First-principles data

Crystal; System; Method; Remark; Result
bare Mo(110); ordered monolayer of the alkyne C10H18 (R-C≡CH → RCC* + ½ H2, R = octyl), 4.09 molecules per nm², 2 per cell; BEEF-vdW on rev-vdW-DF2 geometries; not checked against measurements; "ΔE_rxn per molecule (vs uncoated surface + gas, negative if favourable) -3.48 eV; surface work function prior to functionalisation 4.80 eV"
bare Cu(111); ordered monolayer of the thiol C10H5F17S (R-SH → RS* + ½ H2, R = 1H,1H,2H,2H-perfluorodecyl), 3.04 molecules per nm², 1 per cell; r2SCAN+rVV10 on rev-vdW-DF2 geometries; "not checked against measurements; without the metal adatoms that real thiolates bind"; ΔE_rxn per molecule (vs uncoated surface + gas, negative if favourable) -2.24 eV
clean tungsten (110) surface; ordered monolayer of the alkyne C6H10 (R-C≡CH → RCC* + ½ H2, R = butyl), Γ = 3.54 molecules nm⁻², 1/cell; optB88-vdW on rev-vdW-DF2 geometries; not checked against measurements; ΔE_rxn per molecule (vs uncoated surface + gas, negative if favourable) -3.99 eV
TiO2(101) (anatase, clean surface); ordered monolayer of the amine C10H6F17N (R-NH2 → RNH2*, R = 1H,1H,2H,2H-perfluorodecyl), Γ = 2.07 molecules nm⁻², 2/cell; optB88-vdW on rev-vdW-DF2 geometries; not checked against measurements; ΔE_rxn per molecule (vs uncoated surface + gas, negative if favourable) -2.51 eV
bare (0001) surface of α-Al2O3; ordered monolayer of the amine C6H7N (R-NH2 → RNH2*, R = phenyl), Γ = 5.11 molecules nm⁻², 2/cell; optB88-vdW on rev-vdW-DF2 geometries; not checked against measurements; ΔE_rxn per molecule (vs uncoated surface + gas, negative if favourable) -1.65 eV
clean tantalum (110) surface; ordered monolayer of the phosphonic acid C6H7O3P (R-PO(OH)2 → RPO3H* + ½ H2, R = phenyl), Γ = 3.72 molecules nm⁻², 2/cell; BEEF-vdW on rev-vdW-DF2 geometries; not checked against measurements; "ΔE_rxn per molecule (vs uncoated surface + gas, negative if favourable) -2.83 eV; surface work function prior to functionalisation 5.00 eV"
bare Ru(0001); ordered monolayer of the thiol C12H23F3S (R-SH → RS* + ½ H2, R = 12,12,12-trifluorododecyl), 4.54 molecules per nm², 2 per cell; optB88-vdW on rev-vdW-DF2 geometries; not checked against measurements; ΔE_rxn per molecule (vs uncoated surface + gas, negative if favourable) -3.47 eV
clean iridium (111) surface; ordered monolayer of the thiol C12H26S (R-SH → RS* + ½ H2, R = dodecyl), Γ = 4.49 molecules nm⁻², 2/cell; r2SCAN+rVV10 on rev-vdW-DF2 geometries; "not checked against measurements; a thicker slab probably binds a little more strongly"; ΔE_rxn per molecule (vs uncoated surface + gas, negative if favourable) -2.86 eV
clean TiN(100); ordered monolayer of the thiol C2H6S (R-SH → RS* + ½ H2, R = ethyl), Γ = 3.74 molecules nm⁻², 1/cell; r2SCAN+rVV10 on rev-vdW-DF2 geometries; not checked against measurements; "ΔE_rxn per molecule (vs uncoated surface + gas, negative if favourable) -1.39 eV; surface work function prior to functionalisation 2.80 eV"
bare Co(0001); ordered monolayer of the carboxylic acid C3H6O2 (R-COOH → RCOO* + ½ H2, R = ethyl), 4.76 molecules per nm², 1 per cell; optB88-vdW on rev-vdW-DF2 geometries; not checked against measurements; ΔE_rxn per molecule (vs uncoated surface + gas, negative if favourable) -1.35 eV
(-111) face of bare monoclinic HfO2; ordered monolayer of the carboxylic acid C9H18O2 (R-COOH → RCOO* + H*, R = octyl, H* on a surface anion), Γ = 4.58 molecules nm⁻², 2/cell; rev-vdW-DF2; not checked against measurements; "ΔE_rxn per molecule (vs uncoated surface + gas, negative if favourable) -2.62 eV; monolayer formation energy per unit area from the uncoated surface and the gas (negative if favourable) -12.0 eV/nm²"
OH/NH-terminated β-Si3N4(0001) (6.0 and 6.0 nm⁻², respectively); ordered monolayer of the silanetriol C11H26O4Si (O-H* + R-Si(OH)3 → O-Si(OH)2R* + H2O, R = 11-hydroxyundecyl), Γ = 2 molecules nm⁻², 1/cell; rev-vdW-DF2; "not checked against measurements; the silanes aren't cross-linked"; "ΔE_rxn per molecule (vs uncoated surface + gas, negative if favourable) -1.53 eV; monolayer formation energy per unit area from the uncoated surface and the gas (negative if favourable) -3.1 eV/nm²"
bare Au(111); ordered monolayer of the phosphonic acid C8H19O3P (R-PO(OH)2 → RPO3* + H2, R = octyl), 3.43 molecules per nm², 1 per cell; BEEF-vdW on rev-vdW-DF2 geometries; "not checked against measurements; without the herringbone reconstruction"; "ΔE_rxn per molecule (vs uncoated surface + gas, negative if favourable) 1.12 eV; surface work function prior to functionalisation 5.37 eV"
(001) face of bare monoclinic WO3; ordered monolayer of the phosphonic acid C12H11O3P (R-PO(OH)2 → RPO3H* + H*, R = biphenyl-4-yl, H* on a surface anion), Γ = 3.69 molecules nm⁻², 2/cell; rev-vdW-DF2; "not checked against measurements; protons moved, so the layer isn't quite the equation's product"; "ΔE_rxn per molecule (vs uncoated surface + gas, negative if favourable) -2.59 eV; monolayer formation energy per unit area from the uncoated surface and the gas (negative if favourable) -9.5 eV/nm²"
clean Cu2O(111); ordered monolayer of the thiol C6H5F9S (R-SH → RS* + H*, R = 1H,1H,2H,2H-perfluorohexyl, H* on a surface anion), Γ = 3.23 molecules nm⁻², 1/cell; rev-vdW-DF2; "not checked against measurements; a non-stoichiometric surface may be more stable; includes a rearrangement of the surface"; "ΔE_rxn per molecule (vs uncoated surface + gas, negative if favourable) -2.16 eV; monolayer formation energy per unit area from the uncoated surface and the gas (negative if favourable) -7.0 eV/nm²"